Calculated properties

r2SCAN gives the Σ3 (112)[1-10] symmetric tilt CSL boundary in CsCl-type NiAl with Ni substituted by Ti (one Ni atom replaced by solute per 0.80 nm² of GB, 2.4 Å from the boundary plane) (remark: not checked against measurements) an impurity segregation energy with respect to a substitutional lattice site in bulk NiAl (negative if bound) of -0.12 eV. r2SCAN+rVV10 gives substitutionally doped TiO2 (α-PbO2 prototype, 16 formula units) with Mg occupying 1 of the Ti sites and F occupying 2 of the O sites (most favorable arrangement found, C2 symmetry, no external stress) (remark: not checked against measurements; the α-PbO2-type cell's phonons weren't tested) a mean titanium–ligand distance of 1.936 Å, an ECN of Ti of 5.5, a mean magnesium–ligand distance of 2.010 Å and an ECN of Mg of 5.9. LAK ΔSCF on r2SCAN geometries predicts that a Zn atom (neighbours O at 1.93, 1.99 and 2.00 Å; H at 1.66 Å; nearest metal Zn at 2.58 Å; 1.66 Å from the defect) at an O vacancy holding one H (charge -1; as H on metal; the missing O was bonded to 1 In, 1 Ga and 1 Zn; nearest metals In at 1.7 Å, Ga at 1.8 Å, Zn at 2.1 Å, Zn at 2.8 Å and Ga at 3.1 Å) in amorphous InGaZnO4 quenched at 3 K/ps (remark: not checked against measurements; a learned potential made the glass; metals trap two of the electrons, and in HSE06 such forms are almost never as stable as charge +1; without the cell's charged background, about 0.2 eV higher per unit of positive charge) has a XPS chemical shift ΔE_b of the Zn 2p level relative to its mean in the defect-free film of -0.01 eV. HSE06 + Boltzmann transport with a constant mean free path predicts that LaPd2Ge2 (I4/mmm) (r2SCAN structure) (remark: the same calculation in r2SCAN missed its lab check) has an apparent carrier concentration from the magnitude of the mean Hall coefficient at 295 K of 7.27 ×10²² cm⁻³ and a Hall mobility per nm of mean free path at 295 K of 0.696 cm²/Vs. harmonic transition-state theory on r2SCAN+rVV10//rev-vdW-DF2 gives the reaction RuCl2(CO)2* → RuCl2(CO)* + CO* on Ru(0001) precovered with 4.9 I per nm² (1.02 nm² cell) (remark: the same calculation in rev-vdW-DF2 missed its lab check on clean surfaces' barriers; the barrier may be too low, as DFT didn't follow the whole path) a log₁₀ of the forward rate constant k_f (s⁻¹) at 200 °C of 5.0, a log₁₀ of the forward rate constant k_f (s⁻¹) at 300 °C of 6.3, a log₁₀ of the forward rate constant k_f (s⁻¹) at 400 °C of 7.3 and a log10 of the reverse rate constant in s⁻¹ at 300 °C, per site at unit coverages of -5.2. HSE06 predicts that interstitial H in amorphous Ga-Zn oxide (Ga:Zn = 1:2) (156-atom sample no. 1) (remark: a learned potential made the glass; not checked against measurements; the RPA puts such levels lower in energy) has a (+1/-1) CTL below the CBM (minimum-energy site for each charge, hydridic H only at -1) of -0.27 eV and an E_C − ε(+1/-1) with each charge state at its lowest-energy site of -0.27 eV. r2SCAN+rVV10 predicts that the reaction Ge-H* + Hf(NMe2)4 → Ge-Hf(NMe2)3* + HNMe2 (ligand exchange on a hydrogen-ended surface) on Ge(111) surface with every top-layer Ge atom singly H-terminated (1.25 nm² surface cell) has a ZPE(TS) − ZPE(adsorbed state) of -0.03 eV, a ΔZPE of the transition state relative to the separated reactants of -0.02 eV, a change in the pre-reaction adsorption energy on including ZPE of 0.01 eV and a ΔE_ZPE of the overall reaction, from separated reactants to separated products of 0.12 eV. PBEsol ΔSCF on r2SCAN geometries predicts that substitutional B on the Ge site in alpha-quartz GeO2 (charge -1, atom: Ge with 4 O at 1.72 to 1.78 Å, 2.9 Å from the defect) (remark: such values missed their lab check) has a change in germanium 2p binding energy from its perfect-crystal value of -0.83 eV. CCSD(T)//ωB97X-D3(BJ) gives the gas-phase dissociative ionization e⁻ + PH2(SMe) → PH2⁺ + SMe + 2 e⁻ (remark: not checked against measurements) a thermochemical reaction threshold ΔE(0 K) of 12.47 eV. RPBE on rescaled r2SCAN geometries predicts that a freestanding (111) thin film (t = 2.22 nm) of Ir (No. 225) (10-atomic-layer film with current flowing along [10-1] at 300 K) (remark: not checked against measurements) has a ballistic conductance per unit width for a Fermi level shift of -0.2 eV of 50.0 G₀/nm, a ballistic conductance per unit width for a Fermi level shift of -0.1 eV of 49.9 G₀/nm, a ballistic conductance per unit width for a Fermi level shift of +0.1 eV of 50.6 G₀/nm and a ballistic conductance per unit width for a Fermi level shift of +0.2 eV of 47.5 G₀/nm. ωB97X-D3(BJ) gives the gas-phase reaction SiBr4 + N2H4 → SiBr3NHNH2 + HBr a ΔS‡ (298 K, 1 bar, singlet path, vs. separated reactants) of -161.2 J/(mol K) and a ZPE(TS) − ΣZPE(isolated reactants) for the singlet path of 5.7 kJ mol⁻¹. RPBE on rescaled r2SCAN geometries predicts that a freestanding (110) thin film (t = 1.24 nm) of RuSi (No. 221) (6-atomic-layer film with current flowing along [001] at 300 K) (remark: not checked against measurements) has a ballistic conductance per unit width for a Fermi level shift of -0.2 eV of 12.4 G₀/nm, a ballistic conductance per unit width for a Fermi level shift of -0.1 eV of 12.1 G₀/nm, a ballistic conductance per unit width for a Fermi level shift of +0.1 eV of 11.2 G₀/nm and a ballistic conductance per unit width for a Fermi level shift of +0.2 eV of 10.8 G₀/nm.